| Formula | Case | Theory | Remark | ΔRA relative to the clean boundary [fΩ m²] | ASR (area-specific resistance) [fΩ m²] | Mean reflection coefficient for electrons [%] | Specific Landauer conductance (per unit area) [×10¹⁵ S/m²] |
|---|---|---|---|---|---|---|---|
| H at the Σ9 (221)[1-10] symmetric tilt grain boundary in bcc Mo | interstitial, 3.36 solute atoms per nm² | PBEsol + Landauer transport | the same calculation in r2SCAN missed its lab check on pure metals' clean boundaries; may not be converged | 0.044 | 0.890 | 52.4 | 0.5888 |
| S at the symmetric tilt GB in hcp Ru with boundary plane (10-11) and tilt axis [1-210] | sitting substitutionally on Ru positions, solute excess counted as 7.6 solute atoms per nm² | PBEsol + Landauer transport | the same calculation in r2SCAN missed its lab check on pure metals' clean boundaries; the solute changed the boundary's structure; may not be converged | 0.526 | 0.810 | 56.7 | 0.7004 |
| S at the coherent twin boundary of a Σ3 (111)[1-10] symmetric tilt bicrystal of fcc Cu | sitting substitutionally on Cu positions, solute excess counted as 6.02 solute atoms per nm² | r2SCAN + Landauer transport | this method missed its lab check on pure metals' clean boundaries; the solute hardly binds there; the solute's site lies off the boundary plane; may not be converged | 0.548 | 0.573 | 39.0 | 0.6808 |